First-principles data

Calculations on β-NaFeO2-type magnesium silicon nitride with TPSS (remark: doubtful: it includes the strain energy of another functional's geometry) yield a formation energy per atom of -1.26 eV/atom.

With r2SCAN, we obtain for an isolated sheet of rhombohedral BiGeSbTe₄ (R3m) (1 layer thick) a calculated band gap of 1.02 eV. In experiments on bulk BiGeSbTe4 (trigonal, R-3m), the band gap is 0.2 eV.

Calculations on an indium-on-aluminum substitution (site 2 of 3) in tetragonal Al₇CuRu₈ (I4/mmm) (sublattice concentration 1/14) with r2SCAN yield a substitution energy of 2.11 eV.

Calculations on a neutral phosphorus-on-molybdenum antisite defect in hexagonal MoNiP₂ (P6₃/mmc) (relative to the pure elements, supercell of 32 atoms) with PBE yield a formation enthalpy of 3.59 eV.

Calculations on hexagonal MoS₄Zr (P6̄m2) with PBEsol yield an electronic DOS in a window of about ±0.4 eV centered on the Fermi energy of 0.189 states/eV per atom.

Calculations on a (112̄0)-oriented surface of rhombohedral scandium aluminate (ScAlO₃) (R3m) (slab thickness = 11.2 Å) with PBE yield an ionization potential (IP) of 6.37 eV.

With PBE, we obtain for a (100)-oriented surface of tetragonal LaO₈TaTi₂ (I4̄m2) (slab thickness = 10.6 Å) a conduction band minimum below the vacuum level of 3.99 eV.

Calculations on the (111) surface of Tl (Im-3m) (16.1 Å film) with RPBE yield a calculated band gap of 0.00 eV. As measured, bulk Tl (P63/mmc) has a band gap of 0 eV (a metal, no gap).

Calculations on cubic SSe₃Zn₄ (P4̄3m) with rev-vdW-DF2 yield an ω_max(Γ) of the simulation cell of 288.9 1/cm and an alloy formation enthalpy from the F4̄3m parent compounds ZnS and ZnSe of 4.867 meV per atom.

Calculations on a (100)-oriented surface of monoclinic AgAl (P2/m) (slab thickness = 8.6 Å) with EAM (force field) yield a surface energy γ of 1.12 J/m^2.

With PBEsol, we obtain for a (0001)-oriented surface of beta-silicon nitride (P6₃/m) (slab thickness = 5.8 Å) a conduction band minimum below the vacuum level of 3.89 eV. In the lab, Si3N4 (amorphous) shows an electron affinity of 2 eV.

Calculations on a (112̄0)-oriented surface of rhombohedral AsCd₂Cl (R3m) (slab thickness = 6.6 Å) with PET-OMat-S (machine-learned potential) yield a surface energy γ of 0.13 J/m^2.

Calculations on monoclinic CdCl₄Mg (C2/m) with PBE+D3(BJ) yield a mean atomic volume of 23.5 Å³/atom.

With PBEsol, we obtain for a (112̄0)-oriented surface of rhombohedral MoNaOS (R3m) (slab thickness = 7.6 Å) (remark: doubtful: the cells may differ in a second way, such as a distortion that only some of them made, so their differences needn't come from the stated change) an electronic DOS in a window of about ±0.2 eV centered on the Fermi energy of 0.364 states/eV per atom.

With PBE, we obtain for trigonal GaInN₂ (P3m1) a lattice parameter a of 3.398 angstrom and a length of lattice vector c of 11.12 angstrom.

Calculations on a (110)-oriented surface of tetragonal AgCu₂Ni (P4mm) (slab thickness = 7.6 Å) with r2SCAN yield an E_vac − E_F of 4.59 eV.